Calculated properties

rev-vdW-DF2 run on CHCCHCCH(ads) on IrAl(110) with Al/Ir termination finished: shortest bond from adsorbate C to surface Ir = 2.10 Å, shortest bond from adsorbate C to surface Al = 2.18 Å, C-H bond length within the adsorbate = 1.10 Å, longest C-C bond length within the adsorbate = 1.49 Å
rev-vdW-DF2 run on elementary step CH3C(C)CH2* → CH3C(C)CH* + H* at the Al/Ni-terminated (110) surface of NiAl (remark: this method missed its lab check) finished: activation barrier from the adsorbed reactant = 1.07 eV
r²SCAN+rVV10 run on (Y,Ta)-codoped HfO2 in the non-polar Pbcn phase, with Y on 3.12% and Ta on 3.12% of cation sites, stress-free, Hf30YTaO64 SQS supercell, one configuration finished: volume per cation site = 36.53 Å³
ωB97M-V/SMD//B3LYP-D4 with no outer waters run on aqueous species Al(H2P2O7)(H2O)5⁺, octahedral, singlet, ligand bound by 1 phosphoryl O, protonated at phosphoryl O ×2; ligand, in any protonation state: pyrophosphate finished: Wiberg bond order from Al to the ligand's phosphoryl O = 0.46, lowest Wiberg bond order from Al to water = 0.36, highest Wiberg bond order from Al to water = 0.37
scalar-relativistic ωB97M-V run on an isolated pair of neutral Mn and Ni atoms, lowest electronic state found, spin-unrestricted (remark: unlike r2SCAN's) finished: net number of unpaired spins (1.3 Å apart) = 3, net number of unpaired spins (2 Å apart) = 7
ωB97M(2) with measured sublimation enthalpies and rev-vdW-DF2's formation energy of the solid run on reaction Mo(N(CH3)2)4(g) + 4 SiH2I2(g) → MoSi2(s) + 2 SiI4(g) + 4 CH3NCH2(g) + 6 H2(g) (remark: the same calculation in ωB97M-V missed its lab check) finished: reaction enthalpy at 298 K = 0.57 eV
r²SCAN + transition-state theory with a kT/h prefactor run on regular Ga-O bond near the a-Al2O3/a-In3GaZn2O8 interface, 0.4 Å into the amorphous Al2O3 from interface 1, total charge 0, reaction: Ga-O + HF → Ga-F + H-O (remark: one path at one site in one model; not checked against measurements) finished: log10 of the zero-point-corrected forward rate per second (at 125 °C) = 9.9, log10 of the zero-point-corrected forward rate per second (at 400 °C) = 11.4
B3LYP-D4/C-PCM run on fifth transition state in the aqueous cleavage of the Si-N bond of Si(NH2)2F-NHSiH3 (a cluster model of silicon nitride) by H2O2 (keeping its O-O bond), 3 further explicit waters, etchant at 1 mol/L, associative path; at this point: Si-O forms finished: Si-N distance (bond to the leaving group) = 1.721 Å, magnitude of the imaginary frequency = 81 cm-1, Si-O distance (forming bond) = 3.065 Å, angle between the forming bond and the bond to the leaving group = 178 degrees
r2SCAN meta-GGA run on amorphous In-Zn oxide (In:Zn = 1:2), O vacancy (charge +1; the missing O was bonded to 1 In and 3 Zn; nearest metals Zn at 1.9 Å, Zn at 2.5 Å, In at 2.5 Å, Zn at 2.7 Å and Zn at 3.0 Å) (remark: not checked against measurements; a learned potential made the glass; this form is never the stable one in HSE06) finished: standard deviation of the whole ESR pattern from In, Ga and H hyperfine splittings = 177.9 mT, standard deviation of the whole ESR pattern from In, Ga and H hyperfine splittings (without the nucleus that adds most) = 4.1 mT, participation ratio of the spin (as a share of a cell of about 160 atoms) = 0.064
r2SCAN meta-GGA run on hexagonal ruthenium [P6_3/mmc], suspended (0001)-oriented film, 1.71 nm in thickness,, 8-atomic-layer slab, ordered N adsorption on the top side at a coverage of 7.9 × 10¹⁴ atoms/cm² finished: density of states at the Fermi level (per atom of the conductor) = 0.903 states/(eV atom)
r²SCAN+rVV10 run on non-polar orthorhombic (Pbcn) Hf0.5Zr0.5O2 with Ti on 6.25% of the cation sites, clamped to the polar phase's (111) plane at +3% biaxial strain, in its own lowest orientation, one quasi-random Hf15Zr15Ti2O64 cell finished: effective coordination number of O = 2.9, mean bond length of O = 2.086 Å
ωB97M(2)//PBE0-D3(BJ) run on gas-phase reaction Ga(dmap) + H2O → Ga(OH) + Hdmap, dmap: 1-dimethylamino-2-propoxo (remark: not checked against measurements) finished: reaction enthalpy at 298 K = 32.0 kJ/mol
r²SCAN+rVV10 run on initially bare GaN(10-10), after adsorbing 9.1 HF per nm², 0.99 nm² cell (remark: a rebuilt layer, which a real surface needn't reach) finished: mean Bader charge before the modification (surface N bonded to 1 H of the added atoms) = -1.59 e, mean Bader charge after the modification (surface N bonded to 1 H of the added atoms) = -1.51 e, mean length of the intact back bonds to Ga before the modification (surface N bonded to 1 H of the added atoms) = 1.858 Å, mean length of the intact back bonds to Ga after the modification (surface N bonded to 1 H of the added atoms) = 1.929 Å
r2SCAN meta-GGA run on amorphous In-Ga-Zn oxide (In:Ga:Zn = 4:2:3), Zn atom (bonded to 4 O at 1.92 to 2.07 Å), defect-free, quenched sample 5 (remark: such values missed their lab check; a learned potential made the glass) finished: quadrupole coupling C_Q of ⁶⁷Zn = -24.3 MHz, field-gradient asymmetry η = 0.42
ωB97M-V//ωB97X-D3(BJ) run on reactant complex for gas-phase abstraction from AlH(CH3)2 by atomic chlorine to give Al(CH3)2 and HCl, doublet state (remark: not checked against measurements) finished: enthalpy at 298 K relative to the separated reactants = -191.2 kJ/mol
B2GP-PLYP-D3(BJ)//ωB97X-D3(BJ) run on gaseous AsBr2, name: arsenic dibromide (remark: not checked against measurements) finished: vertical ionization energy = 8.42 eV, adiabatic ionization energy = 8.35 eV, vertical electron affinity = 1.62 eV
r2SCAN meta-GGA run on sulfur at the Σ11 (332)[1-10] symmetric tilt boundary of body-centered cubic Mo, X_Mo substitutional at the GB, distance to GB plane 0.6 Å, one X atom per 0.93 nm² (remark: this method missed its lab check) finished: segregation energy from a substitutional site in bulk Mo (negative if bound) = -1.59 eV
r²SCAN molecular dynamics run on clean Si(100)-p(2×2) with buckled dimers, one impact of a neutral 15 eV Ar atom, normal impact on a slab at 0 K, aimed 0.1 Å away from the topmost Si, with a top Si atom 0.10 Å off the incident axis and another Si, 1.4 Å deep, 1.82 Å off it, signed depth from the topmost host atom, negative outward (remark: one trajectory, not a mean) finished: depth of the projectile (at 1.3 fs) = -3.79 Å, depth of the projectile (at 8.9 fs) = -3.14 Å, depth of the projectile (at 16.7 fs) = -2.49 Å, depth of the projectile (at 24.9 fs) = -1.85 Å, depth of the projectile (at 32.5 fs) = -1.35 Å, depth of the projectile (at 36.9 fs) = -1.16 Å
DFT (PBEsol) run on tetragonal (P42/nmc) ZrO2 with Al on 6.25% of the cation sites and compensating vacancies on 1.56% of the O sites, clamped to the polar phase's (111) plane at +2% biaxial strain, in its own lowest orientation, one quasi-random Zr30Al2O63 cell (remark: the same calculation in r2SCAN+rVV10 missed its lab check; the polar phase is strongly distorted; the tetragonal cell is distorted, and is tetragonal only on average) finished: energy relative to the polar Pca21 film = 1.6 meV per formula unit
CCSD(T)//ωB97X-D3(BJ) run on gaseous RhO(OH)2, name: dihydroxooxorhodium (remark: not checked against measurements) finished: vertical ionization energy = 10.21 eV, vertical electron affinity = 1.81 eV
RPBE on rescaled r²SCAN geometries run on hexagonal tungsten carbide [P-6m2], unsupported Ø 0.65 nm nanowire with [10-10] axial orientation, made, 16 atoms per unit cell, composition W8C8, T = 300 K, transport along the wire axis (remark: not checked against measurements; functionals differ widely on its moments; gapped, so only thermal carriers conduct and the value is very unsure) finished: ballistic conductance = 0.0220 G₀, ballistic conductance per cross-sectional area = 0.0051 ×10¹⁵ S/m², ratio to the bulk's ballistic conductance per area = 0.0185, ratio to the bulk's conductivity (at the same constant relaxation time) = 0.0055
r2SCAN meta-GGA run on diamond-cubic germanium [Fd-3m], complex of As at a substitutional site and As at a substitutional site, at the experimental lattice parameters, charge state 0 (remark: such values missed their lab check; one k-point can split like atoms by about 0.3 eV) finished: initial-state Ge 2p binding-energy shift from the perfect crystal (mean over 3 atoms 2.7 Å from the defect's centre) = 0.05 eV, initial-state Ge 2p binding-energy shift from the perfect crystal (mean over 3 atoms 3.7 Å from the defect's centre) = 0.17 eV, initial-state Ge 2p binding-energy shift from the perfect crystal (mean over 3 atoms 4.4 Å from the defect's centre) = -0.11 eV, initial-state Ge 2p binding-energy shift from the perfect crystal (mean over 2 atoms 4.5 Å from the defect's centre) = 0.04 eV, initial-state Ge 2p binding-energy shift from the perfect crystal (mean over 3 atoms 5.0 Å from the defect's centre) = -0.01 eV
r²SCAN+rVV10 run on Te-doped t-Hf0.5Zr0.5O2 (P42/nmc, 12.5% Te on cation sites), stress-free, Hf14Zr14Te4O64 SQS supercell, one configuration (remark: this method missed its lab check; the tetragonal cell is distorted, and is tetragonal only on average) finished: energy relative to the polar Pca21 phase = 61.4 meV per formula unit
r²SCAN with spin–orbit coupling run on orthorhombic YNiGe3 [Cmmm], DFT-r2SCAN optimised structure, a0 < c0 < b0 finished: mean Fermi velocity = 7.38 ×10⁵ m/s